{"formula": "ordered Mg0.4Zn0.6S", "sg": "Imm2", "case": "-0.5% [010] uniaxial strain", "xc": "hybrid DFT (HSE06)", "distance from S to its farthest first-shell neighbor [Å]": 2.442, "mean ε_trans [%]": 0.159}
{"formula": "La4As2SSe2", "sg": "C2/m", "case": "+2% [010] uniaxial strain", "xc": "DFT (r2SCAN)", "distance from S to its farthest first-shell neighbor [Å]": 2.864, "mean ε_trans [%]": -0.299}
{"formula": "PtVMoS6", "sg": "Cm", "case": "external pressure of 2 GPa", "xc": "r2SCAN+rVV10", "distance from S to its farthest first-shell neighbor [Å]": 2.503, "volumetric strain [%]": -3.788}
{"formula": "TiVSn2S8", "sg": "P2/m", "case": "ε_biax = -1% in the (001) plane", "xc": "r2SCAN+D3(BJ)", "distance from S to its farthest first-shell neighbor [Å]": 2.583, "(001) out-of-plane strain [%]": 0.385}
{"formula": "Cu2HgSiSeS2Te", "sg": "Cm", "case": "+3% uniaxial strain along [001]", "xc": "hybrid DFT (HSE06)", "distance from S to its farthest first-shell neighbor [Å]": 2.353, "mean ε_trans [%]": -0.973}
{"formula": "C18H14N2S4", "sg": "P21/c", "case": "ε_biax = +0.5% in the (100) plane", "xc": "r2SCAN+D3(BJ)", "distance from S to its farthest first-shell neighbor [Å]": 1.742}
{"formula": "Al2SeSCl2", "sg": "Pm", "case": "-2.4% uniaxial strain along [010]", "xc": "HSE06+D3", "distance from S to its farthest first-shell neighbor [Å]": 2.302, "mean ε_trans [%]": 0.471}
{"formula": "Ag5SbS4", "sg": "C2/m", "case": "-1% [100] uniaxial strain", "xc": "DFT (r2SCAN)", "distance from S to its farthest first-shell neighbor [Å]": 2.907, "mean ε_trans [%]": 0.447}
{"formula": "C10H4Bi2S2", "sg": "P21/c", "case": "-1% biaxial strain in the (001) plane", "xc": "r2SCAN+D3(BJ)", "distance from S to its farthest first-shell neighbor [Å]": 1.740, "(001) out-of-plane strain [%]": 0.571}
{"formula": "Te2O2SeS", "sg": "Pm", "case": "ε_biax = -1% in the (001) plane", "xc": "HSE06+D3", "distance from S to its farthest first-shell neighbor [Å]": 2.480}
{"formula": "beta-tetrathiafulvalene (C6H4S4)", "xc": "HSE06+D3", "distance from S to its farthest first-shell neighbor [Å]": 1.749}
{"formula": "WNb3S7Te", "sg": "Pm", "case": "external pressure of 1.5 GPa", "xc": "r2SCAN+rVV10", "distance from S to its farthest first-shell neighbor [Å]": 2.488, "volumetric strain [%]": -3.212}
{"formula": "C12H12S4", "sg": "P21/c", "case": "at 1 GPa", "xc": "r2SCAN+D3(BJ)", "distance from S to its farthest first-shell neighbor [Å]": 1.764, "volumetric strain [%]": -5.727}
{"formula": "Cu4In2Al2S6TeSe", "sg": "P1", "case": "external pressure of 2 GPa", "xc": "hybrid DFT (HSE06)", "distance from S to its farthest first-shell neighbor [Å]": 2.484, "volumetric strain [%]": -2.816}
{"formula": "Hf3SSe3Te2", "sg": "Cm", "case": "ε_biax = -1.6% in the (100) plane", "xc": "r2SCAN+D3(BJ)", "distance from S to its farthest first-shell neighbor [Å]": 2.526, "(100) out-of-plane strain [%]": 1.486}
{"formula": "TaW2ReS8", "sg": "Cm", "case": "+1% uniaxial strain along [001]", "xc": "r2SCAN+D3(BJ)", "distance from S to its farthest first-shell neighbor [Å]": 2.448, "mean ε_trans [%]": -0.186}
{"formula": "PtTa2S4Se2", "sg": "C2/m", "case": "-1.2% [010] uniaxial strain", "xc": "r2SCAN+D3(BJ)", "distance from S to its farthest first-shell neighbor [Å]": 2.603, "mean ε_trans [%]": 0.191}
{"formula": "ordered Mg0.5Zn0.5S", "sg": "Pmc21", "xc": "hybrid DFT (HSE06)", "distance from S to its farthest first-shell neighbor [Å]": 2.452}
{"formula": "OsS2Br12", "sg": "C2/m", "case": "at 1.5 GPa", "xc": "r2SCAN+rVV10", "distance from S to its farthest first-shell neighbor [Å]": 2.263, "volumetric strain [%]": -8.935}
{"formula": "wurtzite-stannite Cu2CdGeS4", "sg": "Pmn21", "xc": "hybrid DFT (HSE06)", "distance from S to its farthest first-shell neighbor [Å]": 2.560}
{"formula": "Sn4Ge2S3Te3", "sg": "P2/m", "case": "external pressure of 3 GPa", "xc": "DFT (r2SCAN)", "distance from S to its farthest first-shell neighbor [Å]": 3.156, "volumetric strain [%]": -5.840}
{"formula": "CuAg3Zn2Si2S8", "sg": "P1", "case": "+2% [010] uniaxial strain", "xc": "DFT (r2SCAN)", "distance from S to its farthest first-shell neighbor [Å]": 2.590, "mean ε_trans [%]": -0.683}
{"formula": "Cd3S2Te", "sg": "Cm", "case": "+4.5% biaxial strain in the (001) plane", "xc": "hybrid DFT (HSE06)", "distance from S to its farthest first-shell neighbor [Å]": 2.713, "(001) out-of-plane strain [%]": -3.465}
{"formula": "C17H22O5S", "sg": "P1", "case": "external pressure of 6 GPa", "xc": "rVV10", "distance from S to its farthest first-shell neighbor [Å]": 1.835, "volumetric strain [%]": -18.29}